First-principles data

Calculations on La on Zr's site next to a vacancy of O in monoclinic ZrO2 (space group P21/c) (charge 0, spin 1/2, on the O site with 3 Zr at a mean 2.09 Å, about C1 symmetry, nucleus: Zr with 6 O at 2.07 to 2.17 Å, 3.6 Å from the atom with the most spin) with HSE06 (remark: hardly checked against measurements for such a metal; much of the isotropic part may be the PAW potential's error; the isotropic part is numerically unsure by about 3 MHz; the orbital term is left out, and may be large; the isotropic part lacks core polarization) yield a ⁹¹Zr principal hyperfine coupling constant of smallest magnitude of -67.5 MHz, a ⁹¹Zr principal hyperfine coupling constant of intermediate magnitude of -75.4 MHz and a zirconium-91 principal hyperfine coupling (largest in magnitude) of -110 MHz.
With HSE06, we obtain for a Ta-for-Hf substitution in hafnium zirconate (space group Pc) (polar orthorhombic phase, Hf and Zr in alternate (001) planes, charge -1, spin 1, about C1 symmetry, nucleus: Zr with 7 O at 2.05 to 2.33 Å, 3.36 Å from the atom with the most spin) (remark: hardly checked against measurements for such a metal; the isotropic part is numerically unsure by about 3 MHz; the isotropic part lacks core polarization) a ⁹¹Zr principal hyperfine coupling constant of smallest magnitude of 2.24 MHz, a ⁹¹Zr principal hyperfine coupling constant of intermediate magnitude of 3.20 MHz and a zirconium-91 principal hyperfine coupling (largest in magnitude) of 3.89 MHz.
Calculations on an Al-for-Si substitution in zircon-type ZrSiO4 (charge 0, spin 1/2, about Cs symmetry, nucleus: Zr with 8 O at 2.07 to 2.30 Å, 2.22 Å from the atom with the most spin) with HSE06 (remark: a lower, rearranged state exists; the isotropic part is numerically unsure by about 3 MHz; the isotropic part lacks core polarization) yield a ⁹¹Zr principal hyperfine coupling constant of smallest magnitude of 8.12 MHz, a ⁹¹Zr principal hyperfine coupling constant of intermediate magnitude of 8.24 MHz and a zirconium-91 principal hyperfine coupling (largest in magnitude) of 10.0 MHz.